Within HSE06, Lu substituting for La (next to 1 Sn and 5 Te) in La5SnTe4 in I4/m (1 in 15) is found to have a substitution energy of 1.0 eV.
Within PBEsol, a (10-10)-oriented film of iron diboride (FeB2) (approx. thickness 10 Å, Co instead of the outermost Fe) is found to have an average distance from each atom to its closest neighbor of 1.834 Å, a thickness between the outermost atoms of 7.766 Å and a distance from a substituent to the closest unsubstituted atom of the slab of 1.990 Å.